Calculated properties

Calculations on a missing Sb atom (VSb) in BaSb2Se4 [P21/c] (4e (0.4, 0.03, 0.59), under optimal growth conditions for forming this defect) with r2SCAN+rVV10 with HSE06 band edges yield a formation energy with Fermi level in mid gap of 0.40 eV.
Calculations on the (11-20) surface of CaZn7O8 [P3m1] (ending in half a plane of Zn4O2 over O, from the bulk band edges) with r²SCAN yield an ionization energy of 5.6 eV.
Calculations on the (010) facet of LaYbSe3 [Cmcm] (terminated by a half-occupied layer of La over 2 Se) with r2SCAN+rVV10 yield a moment within spheres of topmost atoms (Yb) of 0.60 μB.
Calculations on the (10-1) facet of Sr2AlGeP [P21/m] (terminated by Ge over Sr) with r2SCAN+rVV10 yield a tensile surface stress averaged over directions of -1.1 N/m.